First-principles data

C$_4$H$_{18}$Ca$_2$Cl$_4$O$_8$ [P2$_1$/c, No. 14]
functional: HSE06
calculated band gap E$_g$: 6.8 eV

DyBi2O4Br [P4/mmm]
functional: GW (G0W0@r²SCAN)
remark: 4f levels left out
calculated band gap E$_g$: 2.7 eV

CsAgMgS$_2$ [Cmme, No. 67]
functional: HSE06
calculated band gap E$_g$: 3.3 eV

Sr(AsF$_6$)F [P$\bar{1}$, No. 2]
functional: HSE06
calculated band gap E$_g$: 7.0 eV